NaLiTaNbO6 [R3] was studied in PBE, where its lattice constant a equals 5.401 Å, its cell length c equals 13.95 Å, its ρ equals 5.651 g/cc and its mean nearest-neighbour (NN) spacing equals 1.976 Å.
Within r2SCAN, a 2D sheet of SnCdSe2 is found to have a lattice constant a of 4.027 Å, a unit-cell edge length b of 11.19 Å, a mean nearest-neighbour (NN) spacing of 2.629 Å, a z_max − z_min of the atomic positions of 3.375 Å, a minimum first-shell distance around Se of 2.603 Å and a maximum distance from Se to its first-shell neighbors of 2.833 Å.
Within PBE, Ru3Ni [P-6m2] is found to have a lattice constant a of 2.697 Å, a cell length c of 8.380 Å, a ρ of 11.38 g/cc, a mean nearest-neighbour (NN) spacing of 2.604 Å, a minimum first-shell distance around Ni of 2.597 Å and a maximum distance from Ni to its first-shell neighbors of 2.697 Å.
HfZrO4 [P21] was studied in PBEsol, where its lattice constant a equals 5.113 Å, its unit-cell edge length b equals 5.194 Å, its cell length c equals 5.279 Å, its ρ equals 8.018 g/cc, its mean nearest-neighbour (NN) spacing equals 2.078 Å and its conventional unit cell angle β equals 99.58 deg.